DFT results

[HSE] AgPt3Cu2Al3 in Pmm2, No. 25 (remark: doubtful: it includes the strain energy of another functional's geometry): energy of formation = -0.06 eV per atom